compound; symmetry; theory; result; measured
AlCu₃Zr₂; P6₃/mmc; r²SCAN; "density 7.06 g/cm³; energy above competing phases 26 meV/atom; cohesive energy 4.74 eV/atom; states at Fermi level 0.65 per eV per atom"; -
Bi₃O₄I; P4/mmm; r2SCAN+D4; "density 8.91 g/cm³; energy above competing phases 11 meV/atom"; -
AlNiKF₆; Imma; r2SCAN+rVV10; "density 3.32 g/cm³; energy above competing phases 20 meV/atom; cohesive energy 4.86 eV/atom"; -
HgK₂O₂; I4/mmm; r²SCAN; "density 4.86 g/cm³; energy above competing phases -239 meV/atom; cohesive energy 2.77 eV/atom"; -
RhLaTe; Pnma; GGA-PBE; "density 8.24 g/cm³; energy above competing phases -6 meV/atom; cohesive energy 5.25 eV/atom; states at Fermi level 0.08 per eV per atom"; -
YLa₃Se₆; R-3c; r2SCAN+rVV10; "density 5.99 g/cm³; energy above competing phases 57 meV/atom; cohesive energy 5.59 eV/atom"; -
CoCrI4; Pc; r2SCAN+U+rVV10; "density 5.32 g/cm³; energy above competing phases 37 meV/atom"; -
PtY₂Te₂; R-3m; r2SCAN+rVV10; "density 6.74 g/cm³; cohesive energy 5.14 eV/atom; states at Fermi level 0.096 per eV per atom"; -
CrTl₂KF₆; Fm-3m; r2SCAN+U; "density 5.98 g/cm³; energy above competing phases -2 meV/atom"; -
YbIrH7; P-4; r2SCAN+D4; density 6.78 g/cm³; -
indium(I) chloride (InCl); R3m; r2SCAN+rVV10; "density 3.91 g/cm³; energy above competing phases 131 meV/atom; cohesive energy 2.86 eV/atom"; InCl (P213): density 4180 kg/m³ (298 K), cohesive energy 2.95 eV per atom
PHCl₈; Cm; r2SCAN+D4; "density 1.91 g/cm³; energy above competing phases -6 meV/atom"; -
fluorite calcium fluoride; -; r2SCAN+rVV10; "density 3.26 g/cm³; energy above competing phases -1385 meV/atom; cohesive energy 5.62 eV/atom"; density 3.2 g/cm³ (fluorite), cohesive energy 1548 kJ/mol, or 5.348 eV per atom
Cm₃O₂Cl₅; P2₁/m; r2SCAN+rVV10; "density 7.77 g/cm³; energy above competing phases 55 meV/atom; cohesive energy 5.47 eV/atom"; -
nickelphosphide (trinickel phosphide); -; GGA-PBE; "density 7.82 g/cm³; energy above competing phases -24 meV/atom; cohesive energy 4.89 eV/atom; states at Fermi level 0.58 per eV per atom"; density 7.66 g/cm³ (X-ray)
NiCs₂Se₄; C2/m; r2SCAN+rVV10; "density 4.76 g/cm³; energy above competing phases 12 meV/atom; cohesive energy 3.29 eV/atom"; -